Calculated properties

At the DD-PBE0 on HSE06 geometries level, a Ta atom occupying a Zr lattice site adjacent to a Ga atom occupying a Zr lattice site (TaZr–GaZr) in baddeleyite (zirconia) (charge +1, spin 1/2, about C1 symmetry, nucleus: Zr with 7 O at 2.04 to 2.27 Å, 2.27 Å from the atom with the most spin) (remark: a lower, rearranged state exists) shows a quadrupole interaction constant eQV_zz/h for zirconium-91 of -33.9 MHz and a ∫(ρ↑ − ρ↓) dV over the atom's Voronoi cell of -0.013 electrons.

According to PBEsol on HSE06 geometries, Cd on C's site in C (Fd-3m) (charge -1, spin 1/2, about C3v symmetry, nucleus: C with 4 C at 1.52 to 1.54 Å, 3.67 Å from the atom with the most spin, mean of 3 alike) (remark: a mean over unlike nuclei or directions) has a ¹³C isotropic hyperfine parameter a_iso of 5.23 MHz, a dipolar part of the ¹³C hyperfine interaction, (A∥ − A_iso)/2 of 1.06 MHz and a ∫(ρ↑ − ρ↓) dV over the atom's Voronoi cell of 0.007 electrons.

According to RPBE on rescaled r2SCAN geometries, a free-standing 1.17 nm thick (001) film of TaAs (I41md) (8 atomic layers, unlike faces with the top one Ta-terminated, with 8.4 F atoms/nm² adsorbed in an ordered layer on the top face, 300 K, current along the less conductive in-plane <100> axis) (remark: not checked against measurements) has a ballistic electrical conductance per unit width with a rigid -0.2 eV shift of the Fermi level of 4.75 G₀/nm, a ballistic electrical conductance per unit width with a rigid -0.1 eV shift of the Fermi level of 3.58 G₀/nm, a ballistic electrical conductance per unit width with a rigid +0.1 eV shift of the Fermi level of 3.60 G₀/nm and a ballistic electrical conductance per unit width with a rigid +0.2 eV shift of the Fermi level of 5.20 G₀/nm.

At the RPBE level, O interface diffusion at the Mo(110) ∥ Ru(0001) CSL interface (surface cell ratio 15:16, misorientation 24.7°, Ru strain ε1 = 3%, ε2 = 0.9%) (remark: the same calculation in r2SCAN missed its lab check; an idealized interface) shows an energy difference between substitutional O and the most stable state of O there of 0.29 eV and an E(O_i) − E(most stable O state there) of 0.00 eV.

According to CCSD(T) with measured sublimation enthalpies and rev-vdW-DF2's formation energy of the solid, the reaction Ti(N(CH3)2)4(g) + 1/2 Si2H6(g) → TiSi(s) + 4 CH3NCH2(g) + 7/2 H2(g) has a reaction enthalpy at 298 K of 4.05 eV.

At the r2SCAN+rVV10 on rescaled r2SCAN geometries level, N trapped at a vacancy in gold (Fm-3m) (vacancies in thermal equilibrium, N2 partial pressure of 1 bar, neglecting compound formation) (remark: not checked against measurements) shows a log10 of the nitrogen solubility (atoms per host atom) at 100 °C of -59.5, a log10 of the nitrogen solubility (atoms per host atom) at 400 °C of -34.4 and a log10 of the nitrogen solubility (atoms per host atom) at 800 °C of -22.7.

At the DFT (r2SCAN) level, a Ga atom (neighbours O at 1.83, 1.83 and 1.84 Å; H at 1.67 Å; nearest metal Ga at 2.98 Å; 1.67 Å from the defect) at an O vacancy holding one H (charge +1; as H on metal; the missing O was bonded to 3 Ga; nearest metals Ga at 1.9 Å, Ga at 2.2 Å, Ga at 2.5 Å, Ga at 3.4 Å and Ga at 3.4 Å) in amorphous In-Ga oxide (In:Ga = 1:5) (remark: not checked against measurements; a learned potential made the glass; includes a lasting rearrangement of the glass; without the cell's charged background, about 0.2 eV higher per unit of positive charge; with the core hole its sign may differ) shows a Ga 1s binding energy shift without final-state effects, relative to the Ga average in the defect-free film of 0.16 eV and an initial-state ΔBE(Ga 1s) vs. the same atom without the defect of 0.53 eV.

At the r2SCAN+rVV10 level, perovskite-phase SrTiO3 with Ba occupying 1 of the Sr sites and Zr occupying 1 of the Ti sites in 8 formula units (one quasi-random cell, stress-free, space group R3) (remark: not checked against measurements) shows a mean distance between zirconium and its coordinating neighbours of 2.061 Å, a minimum first-shell bond length R_min of Zr of 2.052 Å, a Zr effective coordination number of 6, a largest deviation of Zr from its ideal lattice site of 0.03 Å and a largest deviation of O from its ideal lattice site of 0.28 Å.

According to rev-vdW-DF2, the reaction Al(iPr-amd)(CH3)2* → Al(CH3)2* + iPr-amd* on Co(0001) (iPr-amd: N,N'-diisopropylacetamidinate) (remark: this method puts whole depositions too far uphill) has a ΔE_rxn (species adsorbed separately) of -0.13 eV.

At the HSE06 ΔSCF on r2SCAN+rVV10 geometries level, a C atom (in a molecule with no bond to the surface; bonded to 3 H and O; one of 2 alike) of intact adsorbed SiMe2(OMe)2 on α-cristobalite SiO2(101) with 4.9 single silanols per nm² (coverage 0.61 per nm²) (remark: its lab check passed, but had no case like this) shows a C 1s core-level binding energy (CLBE, from the surface's pre-adsorption vacuum level, aligned to one measured peak) of 292.12 eV.

At the r2SCAN + T-matrix level, interstitial Fe (Fe_{i}) in m-hafnium oxide (+2 charge state with 2 unpaired e⁻) (remark: not checked against measurements; the defect's scattering is probably a little low; a charged defect's resonance can depend on the cell's size; leaves out scattering by the defect's spin or reorientation; the host's anharmonic force constants fit less well than usual) shows a lowest phonon scattering resonance frequency (sharp or broad) from phase-shift analysis of 4.6 THz.

According to r2SCAN ΔSCF on r2SCAN+rVV10 geometries, a C atom (in C2H6N; bonded to 3 H and N; one of 2 alike) of the adsorbed product of the step Ti(NMe2)4 → Ti(NMe2)3* + NMe2* on clean (100) surface of germanium with p(2×2) ordering of buckled dimers (coverage = 0.78/nm2) (remark: its lab check passed, but had no case like this; the product may have lower forms) has a C 1s core-level binding energy (CLBE, from the surface's pre-adsorption vacuum level, aligned to one measured peak) of 289.99 eV.

At the optB88-vdW//rev-vdW-DF2 level, HfCp2Cl2 adsorbed on Hf/N-terminated HfN(100) (remark: the same calculation in rev-vdW-DF2 missed its lab check) shows a surface binding energy of the adsorbate, Eb (negative if bound) of -2.00 eV and an E_f (vs. Hf(s), CH4(g), HCl(g), H2(g)) of 4.50 eV.

According to DD-r2SCAN + one-dimensional multiphonon theory with HSE06 coupling, C on La's site in hexagonal La2O3 (P-3m1) (net spin 2 μB at charge -3 and 1 μB at charge -4) (remark: the same atoms are lower as another defect; from an extrapolated curve; such values missed their lab check badly, and real capture can be far faster) has a direct multiphonon electron capture cross-section at 300 K, charge state -3 of 6.5e-19 cm².

According to transition-state theory on r2SCAN+rVV10, the reaction N-SiH2(NEt2)* + NH3 + NH3 → N-SiH2(NH2)* + HNEt2 + NH3 (co-reactant's ligand exchange; following N-H* + SiH2(NEt2)2 → N-SiH2(NEt2)* + HNEt2; the grafted Si is bonded to one NH of the surface) on (0001) face of β-Si3N4 bearing 6.0 NH2 and 6.0 NH per 100 Å² (lateral cell size 1.50 nm²) (remark: this method missed its lab check on barriers) has a log10 of the first-order rate constant in s⁻¹ for barrier crossing from the adsorbed state at 100 °C of -5.7, a log10 of the first-order rate constant in s⁻¹ for barrier crossing from the adsorbed state at 200 °C of -2.8, a log10 of the first-order rate constant in s⁻¹ for barrier crossing from the adsorbed state at 300 °C of -1.0 and a log10 of the first-order rate constant in s⁻¹ for barrier crossing from the adsorbed state at 400 °C of 0.3.

At the harmonic transition-state theory on optB88-vdW//rev-vdW-DF2 level, the reaction Al(CH3CH(CH2)CH3)3F* → Al(CH3CH(CH2)CH3)2F* + CH3CH(CH2)CH3* on Al/Ru-terminated RuAl(110) (remark: the same calculation in rev-vdW-DF2 missed its lab check on barriers) shows a log10 of the forward rate coefficient in s⁻¹ at 200 °C of 9.2, a log10 of the forward rate coefficient in s⁻¹ at 300 °C of 10.0, a log10 of the forward rate coefficient in s⁻¹ at 400 °C of 10.5 and a log10 of the reverse rate constant in s⁻¹ at 300 °C, per site at unit coverages of 2.0.